DFT results

LaTe (lanthanum telluride) (space group P63/mmc) / DFT-LDA / density of states N(E) averaged over approximately EF ± 0.2 eV: 0.734 states/eV per atom
hexagonal Ag2O (space group P-3m1) / r2SCAN meta-GGA / density of states N(E) averaged over approximately EF ± 0.2 eV: 0.585 states/eV per atom / ⟨vF⟩: 3.815 10⁵ m/s / direction-averaged Drude plasma frequency: 4.574 eV / intraband plasma frequency ωp (E ∥ ab): 4.541 eV / c-axis Drude plasma frequency: 4.639 eV / orientation-averaged ρλ product: 11.39 10⁻¹⁶ Ω m²
Sc-Au-Sn compound ScAuSn (space group P63/mmc), on the lattice of LiAuSn / DFT-LDA / density of states N(E) averaged over approximately EF ± 0.2 eV: 0.812 states/eV per atom
CaCuO2 (calcium copper oxide) (space group P4/mmm), -1% biaxial strain in the (100) plane / PBE+D3(BJ) / density of states N(E) averaged over approximately EF ± 0.2 eV: 0.180 states/eV per atom / ⟨vF⟩: 6.559 10⁵ m/s / strain energy Es: 2.210 meV/atom
4H hexagonal Ag, at 7.5 GPa / r2SCAN meta-GGA / density of states N(E) averaged over approximately EF ± 0.2 eV: 0.256 states/eV per atom / ⟨vF⟩: 14.37 10⁵ m/s / direction-averaged Drude plasma frequency: 9.337 eV / intraband plasma frequency ωp (E ∥ ab): 9.287 eV / c-axis Drude plasma frequency: 9.435 eV / orientation-averaged ρλ product: 8.370 10⁻¹⁶ Ω m² [measured: Ag (Fm-3m) at ambient pressure: plasma energy = 9.2 eV (Drude fit with constant interband permittivity), plasma energy = 9 eV (approximate, Drude plasma energy), plasma energy = 8.81 eV]
Sr-Cd compound SrCd4 (space group I4/mmm) / DFT (PBEsol) / density of states N(E) averaged over approximately EF ± 0.2 eV: 0.521 states/eV per atom / direction-averaged Drude plasma frequency: 6.413 eV / intraband plasma frequency ωp (E ∥ ab): 6.517 eV / c-axis Drude plasma frequency: 6.199 eV / orientation-averaged ρλ product: 10.96 10⁻¹⁶ Ω m² / resistivity–mean free path product in the basal plane: 10.28 10⁻¹⁶ Ω m²
purple plague (AuAl2) (space group Fm-3m) / r2SCAN meta-GGA / density of states N(E) averaged over approximately EF ± 0.2 eV: 0.293 states/eV per atom / ⟨vF⟩: 11.23 10⁵ m/s / direction-averaged Drude plasma frequency: 7.753 eV / orientation-averaged ρλ product: 10.10 10⁻¹⁶ Ω m²
Pt2Si (platinum silicide) (space group I4/mmm), at 6 GPa / DFT (PBEsol) / density of states N(E) averaged over approximately EF ± 0.2 eV: 0.247 states/eV per atom / ⟨vF⟩: 10.42 10⁵ m/s / direction-averaged Drude plasma frequency: 7.305 eV / intraband plasma frequency ωp (E ∥ ab): 6.101 eV / c-axis Drude plasma frequency: 9.254 eV / orientation-averaged ρλ product: 10.70 10⁻¹⁶ Ω m²
fcc Pd, +1.5% biaxial strain in the (001) plane / DFT (PBEsol) / density of states N(E) averaged over approximately EF ± 0.2 eV: 2.124 states/eV per atom / ⟨vF⟩: 2.977 10⁵ m/s / direction-averaged Drude plasma frequency: 7.479 eV / intraband plasma frequency ωp (E ∥ ab): 7.487 eV / c-axis Drude plasma frequency: 7.462 eV / orientation-averaged ρλ product: 4.057 10⁻¹⁶ Ω m² [measured: unstrained Pd (Fm-3m): plasma energy = 6.5 eV (crystalline, Drude range up to 0.16 eV, damping 0.16 eV, optical), plasma energy = 5.5 eV]
A15 AuNb3 / r2SCAN+SOC / density of states N(E) averaged over approximately EF ± 0.2 eV: 1.388 states/eV per atom
Ca2PdO3 (calcium palladium oxide) (space group Immm), on the lattice of Sr2PdO3 / DFT-LDA (remark: doubtful) / density of states N(E) averaged over approximately EF ± 0.2 eV: 0.126 states/eV per atom
TaWMo (space group I4mm) / DFT (PBE) / density of states N(E) averaged over approximately EF ± 0.2 eV: 0.384 states/eV per atom / ⟨vF⟩: 7.957 10⁵ m/s / direction-averaged Drude plasma frequency: 6.725 eV / intraband plasma frequency ωp (E ∥ ab): 6.941 eV / c-axis Drude plasma frequency: 6.271 eV / orientation-averaged ρλ product: 9.722 10⁻¹⁶ Ω m²